{"formula": "gaseous RhH(NH2)Cl(CO)", "xc": "ωB97X-D3(BJ)", "electric dipole magnitude [D]": 3.81}
{"formula": "gaseous Mg(acnac)2", "case": "acnac: 4-methylamino-3-penten-2-onato", "xc": "PBE0-D3(BJ)", "dipole moment of the molecule, μ [D]": 2.77, "highest occupied molecular orbital eigenvalue, ε_HOMO [eV]": -5.82, "calculated frontier orbital energy gap [eV]": 5.01, "vibrational zero-point energy [kJ mol⁻¹]": 806.4, "standard absolute molar entropy, 298 K [J/(mol K)]": 611, "ω of the strongest IR band (harmonic) [1/cm]": 1573}
{"formula": "gaseous Te(iPr)F", "case": "name: fluoro(isopropyl)tellurium", "xc": "ωB97M-V without VV10//ωB97X-D3(BJ)", "permanent dipole moment (PDM) [D]": 2.90}
{"formula": "two-atom system of uncharged Sn and Hf in free space", "case": "μ < 0 if Hf is δ−, lowest-energy electronic solution found", "xc": "scalar-relativistic r2SCAN", "dipole moment with the atoms 1.5 Å apart [D]": 3.12, "dipole moment with the atoms 1.6 Å apart [D]": 2.31, "dipole moment with the atoms 1.8 Å apart [D]": 1.50, "dipole moment with the atoms 2 Å apart [D]": 1.72, "dipole moment with the atoms 2.2 Å apart [D]": 2.39, "dipole moment with the atoms 2.4 Å apart [D]": 2.85}
{"formula": "gaseous Rh(SiH3)(CO)", "case": "name: carbonyl(silyl)rhodium", "xc": "ωB97M-V without VV10//ωB97X-D3(BJ)", "permanent dipole moment (PDM) [D]": 3.27}
{"formula": "gaseous Ir(acac)", "case": "acac: acetylacetonate", "xc": "ωB97X-D3(BJ)", "electric dipole magnitude [D]": 2.35}
{"formula": "gaseous CF2CCHC(CF2)OH", "xc": "PBE0-D3(BJ)", "static dipole moment [D]": 0.90, "orbital energy of the HOMO, ε_HOMO [eV]": -6.88, "calculated HOMO-LUMO gap (E_LUMO − E_HOMO) [eV]": 5.09, "E_ZPE [kJ mol⁻¹]": 170.3, "S⦵ at 298 K [J/(mol K)]": 402}
{"formula": "gaseous NbF4(NMe2)", "xc": "PBE0-D3(BJ)", "dipole moment of the molecule, μ [D]": 4.60, "highest occupied molecular orbital eigenvalue, ε_HOMO [eV]": -8.07, "calculated frontier orbital energy gap [eV]": 5.53, "vibrational zero-point energy [kJ mol⁻¹]": 238.7, "standard absolute molar entropy, 298 K [J/(mol K)]": 434, "ω of the strongest IR band (harmonic) [1/cm]": 667}
{"formula": "an isolated pair of neutral Ar and Sb atoms", "case": "lowest electronic state found, positive if the Sb end is positive", "xc": "scalar-relativistic r2SCAN", "dipole moment with the atoms 2 Å apart [D]": -3.53, "dipole moment with the atoms 2.2 Å apart [D]": -2.93, "dipole moment with the atoms 2.4 Å apart [D]": -2.36, "dipole moment with the atoms 2.6 Å apart [D]": -1.75, "dipole moment with the atoms 2.8 Å apart [D]": -1.25, "dipole moment with the atoms 3 Å apart [D]": -0.87}
{"formula": "gaseous Cu(hfac)2(C2H4)", "case": "hfac: hexafluoroacetylacetonato", "xc": "PBE0-D3(BJ)", "dipole moment of the molecule, μ [D]": 1.02, "highest occupied molecular orbital eigenvalue, ε_HOMO [eV]": -8.01, "calculated frontier orbital energy gap [eV]": 4.76, "vibrational zero-point energy [kJ mol⁻¹]": 493.8, "standard absolute molar entropy, 298 K [J/(mol K)]": 809, "ω of the strongest IR band (harmonic) [1/cm]": 1240}
{"formula": "two-atom system of uncharged P and Y in free space", "case": "μ < 0 if Y is δ−, lowest-energy electronic solution found", "xc": "scalar-relativistic r2SCAN", "dipole moment with the atoms 0.2 Å apart [D]": -0.24, "dipole moment with the atoms 0.25 Å apart [D]": -0.99, "dipole moment with the atoms 0.3 Å apart [D]": -1.00, "dipole moment with the atoms 0.35 Å apart [D]": -0.36, "dipole moment with the atoms 0.4 Å apart [D]": 0.39, "dipole moment with the atoms 0.45 Å apart [D]": 0.78}
{"formula": "gaseous chd", "case": "name: 1,3-cyclohexadiene", "xc": "ωB97M-V without VV10//ωB97X-D3(BJ)", "permanent dipole moment (PDM) [D]": 0.49, "rotationally averaged electronic polarisability in the static limit [Å3]": 10.6}
{"formula": "gaseous Zn(SiCl3)Cl", "xc": "PBE0-D3(BJ)", "dipole moment of the molecule, μ [D]": 0.57, "highest occupied molecular orbital eigenvalue, ε_HOMO [eV]": -8.55, "calculated frontier orbital energy gap [eV]": 6.89, "vibrational zero-point energy [kJ mol⁻¹]": 19.7, "standard absolute molar entropy, 298 K [J/(mol K)]": 400, "ω of the strongest IR band (harmonic) [1/cm]": 577}
{"formula": "gaseous Ir(CH3O)(chd)", "case": "chd: 1,3-cyclohexadiene", "xc": "ωB97X-D3(BJ)", "electric dipole magnitude [D]": 1.86}
{"formula": "gaseous NbO(NH2)3", "xc": "PBE0-D3(BJ)", "dipole moment of the molecule, μ [D]": 3.43, "highest occupied molecular orbital eigenvalue, ε_HOMO [eV]": -6.84, "calculated frontier orbital energy gap [eV]": 6.29, "vibrational zero-point energy [kJ mol⁻¹]": 203.7, "standard absolute molar entropy, 298 K [J/(mol K)]": 370, "ω of the strongest IR band (harmonic) [1/cm]": 430}
{"formula": "an isolated pair of neutral Sr and In atoms", "case": "lowest electronic state found, positive if the In end is positive", "xc": "scalar-relativistic r2SCAN", "dipole moment with the atoms 2.2 Å apart [D]": -2.84, "dipole moment with the atoms 2.4 Å apart [D]": -3.66, "dipole moment with the atoms 2.6 Å apart [D]": -4.46, "dipole moment with the atoms 2.8 Å apart [D]": -5.11}
{"formula": "gaseous Ru(EtCp)(dmpd)", "case": "dmpd: 2,4-dimethylpentadienyl", "xc": "PBE0-D3(BJ)", "static dipole moment [D]": 0.98, "orbital energy of the HOMO, ε_HOMO [eV]": -5.67, "calculated HOMO-LUMO gap (E_LUMO − E_HOMO) [eV]": 5.46, "E_ZPE [kJ mol⁻¹]": 794.5, "S⦵ at 298 K [J/(mol K)]": 512}
{"formula": "gaseous WOI2", "case": "name: diiodooxotungsten", "xc": "ωB97M-V without VV10//ωB97X-D3(BJ)", "permanent dipole moment (PDM) [D]": 1.02}
{"formula": "gaseous SeH(tBu)", "case": "name: (tert-butyl)hydridoselenium", "xc": "ωB97M-V without VV10//ωB97X-D3(BJ)", "permanent dipole moment (PDM) [D]": 1.56}
{"formula": "gaseous P(iPr)3", "xc": "PBE0-D3(BJ)", "dipole moment of the molecule, μ [D]": 1.37, "highest occupied molecular orbital eigenvalue, ε_HOMO [eV]": -6.04, "calculated frontier orbital energy gap [eV]": 5.84, "vibrational zero-point energy [kJ mol⁻¹]": 745.6, "standard absolute molar entropy, 298 K [J/(mol K)]": 482, "ω of the strongest IR band (harmonic) [1/cm]": 3037}
{"formula": "gaseous BCl2CH2CHCH2", "xc": "ωB97X-D3(BJ)", "electric dipole magnitude [D]": 1.27}
{"formula": "two-atom system of uncharged Be and C in free space", "case": "μ < 0 if C is δ−, lowest-energy electronic solution found", "xc": "scalar-relativistic r2SCAN", "dipole moment with the atoms 0.25 Å apart [D]": -0.89, "dipole moment with the atoms 0.3 Å apart [D]": -1.11, "dipole moment with the atoms 0.35 Å apart [D]": -1.34, "dipole moment with the atoms 0.4 Å apart [D]": -1.58, "dipole moment with the atoms 0.45 Å apart [D]": -1.82, "dipole moment with the atoms 0.5 Å apart [D]": -2.06}
{"formula": "gaseous SiI(OMe)3", "case": "name: iodotrimethoxysilane", "xc": "ωB97M-V without VV10//ωB97X-D3(BJ)", "permanent dipole moment (PDM) [D]": 0.37}
{"formula": "gaseous CH3CH2SH", "xc": "ωB97X-D3(BJ)", "electric dipole magnitude [D]": 1.69}